First-principles data

compound & space group & case & theory & remark & result \\
\hline
zirconium tantalum carbide ZrTaC₂ & P4/mmm, tetragonal & - & PBEsol & - & density of states within about 0.2 eV of the Fermi energy 0.285 states/eV per atom; Fermi velocity averaged over the Fermi surface 7.440 10⁵ m/s \\
lithium hafnium oxide Li₂HfO₃ & C2/c, monoclinic & (010)-oriented surface, film 13.4 angstroms in thickness & rSCAN & - & electron affinity 2.12 eV \\
NaLi7O4 & P-43m & - & PBEsol & - & atomic volume 8.9 Å3/atom \\
tolbachite (Cl₂Cu) & C2/m, monoclinic & - & LDA (VWN) & - & net magnetization 0.03 Bohr magnetons per atom \\
barium hafnium lead oxide Ba₂HfPbO₆ & P4/mmm, tetragonal & - & SCAN & - & computed band gap 0.70 eV \\
rock-salt ZrN & Fm-3m & (001) surface, 20.4 Å film & WC & doubtful: it includes the strain energy of another functional's geometry & surface formation energy 1.66 J m-2 \\
barium strontium ruthenium oxide BaSrRu₂O₆ & Imm2, orthorhombic & N substitutional on O (site 2 of 3), doped with 16.7% nitrogen & PBE & - & unit-cell edge length a 5.779 Å; b-axis length 7.643 Å; c 5.804 Å; mean distance between the dopant and its 2 nearest neighbours 1.806 Å; relative change in volume per atom -0.747 % \\
AsIn₄PSb₂ & P4̄2m, tetragonal & - & PET-OMAD-S (machine-learned potential) & - & formation enthalpy -0.11 eV atom⁻¹ \\
As₃Ga₃InSb & Amm2, orthorhombic & - & PBE & - & atomic volume 26.9 Å3/atom \\
siderite (FeCO3) & R-3c & neutral O vacancy, 30-atom cell, from the pure elements & PBEsol & - & defect formation energy 4.04 eV \\
AsITi & P3m1, trigonal & - & rev-vdW-DF2 & - & unit-cell edge length a 3.742 Å; c 6.242 Å; ρ 5.479 g cm⁻³; nearest-neighbor distance averaged over all atoms 2.634 Å; mean spacing of neighbouring layers 6.242 Å \\
famatinite Cu3SbS4 & I-42m & - & optB88-vdW & - & density of states within about 0.4 eV of the Fermi energy 0.304 states/eV per atom \\